Simulation summary

Q: What does r2SCAN give for a neutral Ga interstitial in La2GaAl7 (space group P4mm) (30-atom cell)?
A: The N(E) within ~0.4 eV of EF is 0.456 states/eV per atom.

Task: estimate the PBEsol result for Ni substituting for Au in TiAu4 (space group C2/m) (1 in 24).
Answer: N(E) within ~0.4 eV of EF 0.554 states/eV per atom

Q: What does LDA give for Au substituting for Rh in V6RhGa (space group Pm-3) (1 in 4)?
A: The N(E) within ~0.4 eV of EF is 1.208 states/eV per atom.

Q: What does PBEsol give for Bi3In4SbS8 (space group R-3m, no. 166)?
A: The N(E) within ~0.4 eV of EF is 0.161 states/eV per atom.